{"formula": "aqueous cleavage of the Si-H bond of Si-H on the dimer of a nine-atom cage cut from Si(100) and capped with H (a cluster model of silicon) by HF with H3O⁺", "case": "microsolvated by 3 additional H2O, c(preassociated etchant) = 1 mol/L, direct path without an adduct", "xc": "ωB97M-V/C-PCM//B3LYP-D4", "remark": "this method missed its lab check", "Gibbs free energy of the reactant complex relative to the separated reactants at 25 °C [kJ mol⁻¹]": 35.5, "ΔG‡ vs. separated reactants (Si–F formation, Si–H cleavage, H transfer, 25 °C) [kJ mol⁻¹]": 155.5}
{"formula": "breaking of the Sn-O bond in a cluster model of SnO2, SnF3-OSn(OH)3, on reaction with HCl in the aqueous phase", "case": "reactants plus 3 explicit H2O, preformed etchant complex conc. 1 M, incoming group attaches to the metal first", "xc": "ωB97M-V/C-PCM//B3LYP-D4", "remark": "this method missed its lab check; includes the metal's uptake of water; the metal may hold too few waters; forms with a further bridge, which can be much lower, were left out", "Gibbs free energy of the reactant complex relative to the separated reactants at 25 °C [kJ mol⁻¹]": -151.0, "ΔG‡(TS1) vs. separated reactants (Sn–Cl formation, 25 °C) [kJ mol⁻¹]": -116.5, "ΔG of the intermediate vs. separated reactants (bond intact, new ligand other than H2O on the metal, 25 °C) [kJ mol⁻¹]": -220.6, "G(TS2) − G(separated reactants) for the Sn–O bond-breaking step at 25 °C [kJ mol⁻¹]": -147.4, "G(product complex) − G(separated reactants) at 25 °C [kJ mol⁻¹]": -173.0}
{"formula": "the aqueous cleavage of the Al-N bond of AlF2(H2O)-NHAl(OH)2(H2O) (a cluster model of AlN) by HF with H3O⁺", "case": "3 further explicit waters, etchant at 1 mol/L, its parts already together, a path on which the metal first binds the new group", "xc": "ωB97M-V/C-PCM//B3LYP-D4", "remark": "this method missed its lab check; includes the metal's uptake of water; the metal may hold too few waters; forms with a further bridge, which can be much lower, were left out", "Gibbs free energy of the reactant complex relative to the separated reactants at 25 °C [kJ mol⁻¹]": -55.1, "ΔG at 25 °C from the separated reactants to the first transition state (Al–F bond formation with hydrogen transfer) [kJ mol⁻¹]": -55.9, "ΔG of the intermediate vs. separated reactants (bond intact, new ligand other than H2O on the metal, 25 °C) [kJ mol⁻¹]": -94.6, "G(TS2) − G(separated reactants) for the Al–N bond-breaking step at 25 °C [kJ mol⁻¹]": -54.8, "G(product complex) − G(separated reactants) at 25 °C [kJ mol⁻¹]": -151.4}
{"formula": "attack of HF(aq) that breaks the Si–N bond of Si(OH)3-NHSiH3 (a cluster representing silicon nitride)", "case": "etchant at 1 mol/L, no additional explicit waters, associative path", "xc": "PBE0-D3(BJ)/SMD//B3LYP-D4", "remark": "this method missed its lab check", "Gibbs free energy of the reactant complex relative to the separated reactants at 25 °C [kJ mol⁻¹]": 2.2, "ΔG at 25 °C from the separated reactants to the first transition state (Si–F bond formation with hydrogen transfer) [kJ mol⁻¹]": 50.6, "ΔG(INT) vs. separated reactants (adduct, 25 °C) [kJ mol⁻¹]": -37.5, "G(TS2) − G(separated reactants) for the Si–N bond-breaking step at 25 °C [kJ mol⁻¹]": -25.5, "G(product complex) − G(separated reactants) at 25 °C [kJ mol⁻¹]": -60.5}
{"formula": "oxidation of GeH(SiH3)(OH)-SiH3 (cluster model of SiGe) at the Ge-Si bond by CH₃CO₃H in the presence of HF in water", "case": "nonconcerted oxidation, 3 additional explicit H₂O, 1 M preformed etchant complex", "xc": "ωB97M-V/C-PCM//B3LYP-D4", "remark": "this method missed its lab check", "Gibbs free energy of the reactant complex relative to the separated reactants at 25 °C [kJ mol⁻¹]": 26.7, "Gibbs free energy of the first transition state (Si-O bond formation and 3 H transfers) relative to the separated reactants at 25 °C [kJ mol⁻¹]": 73.8, "Gibbs energy of the uncleaved intermediate referenced to infinitely separated reactants at 25 °C [kJ mol⁻¹]": 66.9, "Gibbs energy of the second transition state relative to the separated reactants (Ge-O forms, Ge-Si breaks, O-O breaks and 3 H transfers, 25 °C) [kJ/mol]": 83.5, "G(product complex) − G(separated reactants) at 25 °C [kJ mol⁻¹]": -435.1}
{"formula": "Ge–Ge scission by F⁻ in aqueous media (germanium modeled as the Ge(GeH3)(OH)F–GeH3 cluster)", "case": "associative attack at 1 molar etchant, with 3 more water molecules included explicitly", "xc": "r2SCAN-D4/SMD//B3LYP-D4", "remark": "this method missed its lab check", "Gibbs free energy of the reactant complex relative to the separated reactants at 25 °C [kJ mol⁻¹]": 19.5, "ΔG‡(TS1) vs. separated reactants (Ge–F formation, 25 °C) [kJ mol⁻¹]": 22.9, "free-energy difference at 25 °C (first intermediate, an adduct, minus separated reactants) [kJ mol⁻¹]": 11.9, "Gibbs energy of the second transition state relative to the separated reactants (Ge-O forms and Ge-Ge breaks, 25 °C) [kJ/mol]": 122.4, "relative free energy of the bond-cleaved second intermediate bearing a new group on its center (25 °C, sum of isolated reactants set to zero) [kJ mol⁻¹]": 99.3, "relative Gibbs energy of the third transition state (hydrogen transfer, 25 °C, separated reactants = 0) [kJ mol⁻¹]": 96.9}
{"formula": "Si–O bond cleavage by aqueous F⁻ in the low-k organosilicate cluster model Si(CH3)(OH)2-OSiH3", "case": "associative attack at 1 molar etchant, with 6 more water molecules included explicitly", "xc": "PBE0-D3(BJ)/SMD//B3LYP-D4", "remark": "this method missed its lab check", "Gibbs free energy of the reactant complex relative to the separated reactants at 25 °C [kJ mol⁻¹]": -2.0, "ΔG‡(TS1) vs. separated reactants (Si–F formation, 25 °C) [kJ mol⁻¹]": 41.4, "ΔG(INT) vs. separated reactants (adduct, 25 °C) [kJ mol⁻¹]": 39.7, "G(TS2) − G(separated reactants) for the Si–O bond-breaking step at 25 °C [kJ mol⁻¹]": 58.9, "G(product complex) − G(separated reactants) at 25 °C [kJ mol⁻¹]": 13.0}
{"formula": "Si–N bond cleavage by aqueous H2PO4⁻ in the silicon nitride cluster model Si(NH2)2(OH)-NH2", "case": "associative attack at 1 molar etchant, with 3 more water molecules included explicitly", "xc": "PBE0-D3(BJ)/SMD//B3LYP-D4", "remark": "this method missed its lab check", "Gibbs free energy of the reactant complex relative to the separated reactants at 25 °C [kJ mol⁻¹]": -2.9, "ΔG‡(TS1) vs. separated reactants (Si–O formation, 25 °C) [kJ mol⁻¹]": 22.5, "ΔG(INT) vs. separated reactants (adduct, 25 °C) [kJ mol⁻¹]": -30.4, "G(TS2) − G(separated reactants) for the Si–N bond-breaking step at 25 °C [kJ mol⁻¹]": -15.5, "G(product complex) − G(separated reactants) at 25 °C [kJ mol⁻¹]": -73.6}
{"formula": "the aqueous oxidation of the Si-H bond of Si(OH)-H on an edge of a ten-atom cage cut from silicon and capped with H, as on a (100) face (a cluster model of silicon) by H2O2 with F⁻", "case": "3 further explicit waters, etchant at 1 mol/L, its parts already together, multistep oxidation", "xc": "PBE0-D3(BJ)/SMD//B3LYP-D4", "remark": "this method missed its lab check", "Gibbs free energy of the reactant complex relative to the separated reactants at 25 °C [kJ mol⁻¹]": 5.9, "ΔG at 25 °C from the separated reactants to the first transition state (Si–O bond formation with hydrogen transfer) [kJ mol⁻¹]": 50.6, "ΔG(INT) vs. separated reactants (adduct, 25 °C) [kJ mol⁻¹]": 51.4, "Gibbs free energy of TS2 (H–O formation, Si–H and O–O cleavage, H transfer) relative to the separated reactants at 25 °C [kJ mol⁻¹]": 77.0, "G(product complex) − G(separated reactants) at 25 °C [kJ mol⁻¹]": -431.2}
{"formula": "hydrolysis of the Si–O bond in the SiO2 cluster model Si(OH)F2-OSiH3 by H2O in aqueous solution", "case": "pure water, 6 explicit water molecules added, via the associative pathway", "xc": "PBE0-D3(BJ)/SMD//B3LYP-D4", "remark": "this method missed its lab check", "Gibbs free energy of the reactant complex relative to the separated reactants at 25 °C [kJ mol⁻¹]": 12.4, "ΔG‡(TS1) vs. separated reactants (Si–O formation, 25 °C) [kJ mol⁻¹]": 30.9, "free-energy difference at 25 °C (first intermediate, an adduct, minus separated reactants) [kJ mol⁻¹]": 20.3, "ΔG of TS2 vs. separated reactants (H transfer, 25 °C) [kJ mol⁻¹]": 16.6, "ΔG of the second intermediate vs. separated reactants (adduct, 25 °C) [kJ mol⁻¹]": 11.3, "ΔG‡ for Si-O cleavage with H transfer via TS3 measured from the separated reactants at 25 °C [kJ mol⁻¹]": 31.6}
{"formula": "aqueous-phase scission of the indium–oxygen bond in In(OH)F(H2O)-OIn(OH)2(H2O) (a molecular model for In2O3) by the F⁻ ion", "case": "pathway with the entering group first bound to the metal, at 1 M etchant with 3 more explicit waters", "xc": "PBE0-D3(BJ)/SMD//B3LYP-D4", "remark": "this method missed its lab check; includes the metal's uptake of water; the metal may hold too few waters; forms with a further bridge, which can be much lower, were left out", "Gibbs free energy of the reactant complex relative to the separated reactants at 25 °C [kJ mol⁻¹]": -37.0}
{"formula": "aqueous cleavage of the Si-O bond of SiF3-OAs(OH)2 (a cluster model of arsenic-doped oxide) by water (helped by H3PO4)", "case": "associative attack at 1 molar etchant, with 3 more water molecules included explicitly", "xc": "LC-ωPBE-D3(BJ)/SMD//B3LYP-D4", "remark": "this method missed its lab check", "Gibbs free energy of the reactant complex relative to the separated reactants at 25 °C [kJ mol⁻¹]": 15.2}
{"formula": "the aqueous cleavage of the In-O bond of In(OH)2(H2O)-OIn(OH)2(H2O) (a cluster model of In2O3) by OH⁻", "case": "3 further explicit waters, etchant at 1 mol/L, hydrolysis", "xc": "LC-ωPBE-D3(BJ)/SMD//B3LYP-D4", "remark": "this method missed its lab check; includes the metal's uptake of water; the metal may hold too few waters; forms with a further bridge, which can be much lower, were left out", "Gibbs free energy of the reactant complex relative to the separated reactants at 25 °C [kJ mol⁻¹]": -53.7, "G(product complex) − G(separated reactants) at 25 °C [kJ mol⁻¹]": -36.8}
{"formula": "the aqueous oxidation of the Si-Si bond of SiH3-SiH3 (a cluster model of silicon) by HO2⁻", "case": "2 further explicit waters, etchant at 1 mol/L, multistep oxidation", "xc": "ωB97M-V/C-PCM//B3LYP-D4", "remark": "this method missed its lab check", "Gibbs free energy of the reactant complex relative to the separated reactants at 25 °C [kJ mol⁻¹]": 24.6, "ΔG‡(TS1) vs. separated reactants (Si–O formation, 25 °C) [kJ mol⁻¹]": 23.4, "Gibbs energy of the uncleaved intermediate referenced to infinitely separated reactants at 25 °C [kJ mol⁻¹]": 19.0, "ΔG(isolated reactants → TS2) at 25 °C (Si-O forms while Si-Si and O-O break in TS2) [kJ mol⁻¹]": 46.9, "G(product complex) − G(separated reactants) at 25 °C [kJ mol⁻¹]": -507.8}
{"formula": "attack of H3PO4(aq) that breaks the Si–N bond of Si(NH2)2(OH)-NHSiH3 (a cluster representing silicon nitride)", "case": "associative attack at 1 molar etchant, with 6 more water molecules included explicitly", "xc": "ωB97M-V/C-PCM//B3LYP-D4", "remark": "this method missed its lab check", "Gibbs free energy of the reactant complex relative to the separated reactants at 25 °C [kJ mol⁻¹]": -6.9, "ΔG‡(TS1) vs. separated reactants (Si–O formation, 25 °C) [kJ mol⁻¹]": 23.8, "free-energy difference at 25 °C (first intermediate, an adduct, minus separated reactants) [kJ mol⁻¹]": -6.4, "TS2 free energy vs. free reactants (2 H transfers, 25 °C) [kJ mol⁻¹]": 15.1, "ΔG of the second intermediate vs. separated reactants (adduct, 25 °C) [kJ mol⁻¹]": -35.6, "ΔG‡ for Si-O bond formation via TS3 measured from the separated reactants at 25 °C [kJ mol⁻¹]": 2.9}
{"formula": "aqueous cleavage of the Si-O bond of SiF-O at a bridgehead of the cage Si(OSiH2O)3SiH (a cluster model of SiO2) by H3PO4", "case": "associative attack at 1 molar etchant, with 3 more water molecules included explicitly", "xc": "ωB97M-V/SMD//B3LYP-D4", "remark": "this method missed its lab check", "Gibbs free energy of the reactant complex relative to the separated reactants at 25 °C [kJ mol⁻¹]": 32.5, "ΔG‡(TS1) vs. separated reactants (Si–O formation, 25 °C) [kJ mol⁻¹]": 59.8, "ΔG(INT) vs. separated reactants (adduct, 25 °C) [kJ mol⁻¹]": 47.6, "ΔG(separated reactants → TS2) for Si–O bond cleavage with transfer of hydrogen at 25 °C [kJ mol⁻¹]": 61.3, "G(product complex) − G(separated reactants) at 25 °C [kJ mol⁻¹]": 16.9}